DFT results

formula, symmetry, system, method, E_strain [meV/atom], average in-plane stress (tensile positive) [GPa]
TaPb2ScO6, "Amm2, No. 38", -1% isotropic strain within the (001) plane, DFT-PBE, 2.232, -2.550